DFT results

Within r²SCAN, a freestanding 1.1-nm-thick (100)-oriented thin film of CoSi in P213, #198 (20-atomic-layer slab, both surfaces Co/Si-terminated and cut 0.87 Å above the next Co/Si layer, ordered O adlayer on the top surface at 5.2 atoms/nm²) (remark: not checked against measurements; magnetic here, unlike the bulk, perhaps spuriously) is found to have an adsorption energy per O atom (against ½ O2, negative if bound, without zero-point energy) of -2.85 eV.
Within PBEsol on rescaled r2SCAN geometries, a freestanding 0.61-nm-thick (110)-oriented thin film of NiAl in Pm-3m, #221 (3-atomic-layer slab, ordered O adsorption on the top side at a coverage of 8.6 × 10¹⁴ atoms/cm²) (remark: not checked against measurements) is found to have an adsorption energy per O atom (against ½ O2, negative if bound, without zero-point energy) of -3.56 eV.
A free-standing 0.71 nm thick (111) film of Al3Sc in Pm-3m (3 atomic layers, with 3.5 O atoms/nm² adsorbed in an ordered layer on the top face) was studied in PBEsol on rescaled r2SCAN geometries (remark: not checked against measurements), where its adsorption energy per O atom (against ½ O2, negative if bound, without zero-point energy) equals -4.66 eV.
Within RPBE on rescaled r2SCAN geometries, a freestanding 0.75-nm-thick (100)-oriented thin film of RuAl in Pm-3m, #221 (thickness 5 atomic layers, two Al-terminated surfaces, plus an ordered top-side O adlayer, areal density 5.6 at./nm²) (remark: not checked against measurements) is found to have an adsorption energy per O atom (against ½ O2, negative if bound, without zero-point energy) of -2.74 eV.